Crystal; Symmetry; Case; Method; Remark; Result
trigonal Cd3Hg3S5Se; P3m1; -1% equibiaxial strain in (0001); PBEsol; -; "energy relative to the unstrained cell 1.678 meV/atom; mean in-plane stress, positive in tension -0.939 GPa"
trigonal ordered Cd0.5Hg0.5BeS2; P3m1; [0001] axis strained uniaxially by -1.5%; PBEsol; -; "energy relative to the unstrained cell 1.782 meV/atom; uniaxial stress, positive in tension -1.957 GPa"
cubic Be5Pd; F-43m; +1% equibiaxial strain in (110); PET-OMat-S (machine-learned potential); -; "energy relative to the unstrained cell 1.892 meV/atom; mean in-plane stress, positive in tension 3.338 GPa"
tetragonal ordered W0.75Mo0.25O3; P4/mmm; under +1.12% shear between [100] and [001]; r²SCAN; -; "energy relative to the unstrained cell 0.386 meV/atom; shear stress 0.808 GPa"
orthorhombic In7P3Sb4; Imm2; +1% strain along [100], no Poisson relaxation; PBE; -; "energy relative to the unstrained cell 0.736 meV/atom; uniaxial stress, positive in tension 0.761 GPa"
tetragonal Cu4InAu3Sn4; P4mm; -0.8% equibiaxial strain in (001); PBE; doubtful; energy relative to the unstrained cell 1.059 meV/atom
LiInO2; I41/amd; -1.2% biaxial strain in the (001) plane; PET-MAD-S 1.6 (machine-learned potential); -; "energy relative to the unstrained cell 2.396 meV/atom; mean in-plane stress, positive in tension -2.975 GPa"
tetragonal niobium monophosphide (NbP); I4_1md; -3% equibiaxial strain in (001); MACE-MPA-0 (machine-learned potential); -; "energy relative to the unstrained cell 38.48 meV/atom; mean in-plane stress, positive in tension -13.80 GPa"
orthorhombic HFeO2; Pmn2_1; +0.8% equibiaxial strain in (001); SevenNet-l3i5 (machine-learned potential); -; "energy relative to the unstrained cell 0.913 meV/atom; mean in-plane stress, positive in tension 2.120 GPa"
HfZrO4; P-4m2; +2% uniaxial strain along [100], other dimensions held; PET-OMAD-S (machine-learned potential); -; "energy relative to the unstrained cell 4.968 meV/atom; uniaxial stress, positive in tension 7.098 GPa"
ordered Hf0.5Ti0.5AsBr; -; nanosheet, under an in-plane biaxial strain of +2%; PBE; -; "energy relative to the unstrained cell 5.522 meV/atom; mean in-plane stress, positive in tension 1.173 N/m"
monoclinic Ge2SiN4; Cc; under +2.4% shear between [100] and [010]; PET-OMAD-S (machine-learned potential); -; "energy relative to the unstrained cell 3.188 meV/atom; shear stress 3.909 GPa"
Cr3Si-type V3As; -; +1.5% equibiaxial strain in (110); PBEsol; -; "energy relative to the unstrained cell 6.477 meV/atom; mean in-plane stress, positive in tension 5.619 GPa"
tetragonal Ca3Hf3Cd2C2; P-4m2; -1.5% equibiaxial strain in (001); PBEsol; -; "energy relative to the unstrained cell 4.919 meV/atom; mean in-plane stress, positive in tension -2.680 GPa"
monoclinic RuCo4Cu; C2/m; +2.4% strain along [100], no Poisson relaxation; PBE; doubtful; energy relative to the unstrained cell 7.084 meV/atom
γ-CuBr; F-43m; -1% uniaxial strain along [111]; PBE+D3(BJ); -; "energy relative to the unstrained cell 0.249 meV/atom; uniaxial stress, positive in tension -0.358 GPa"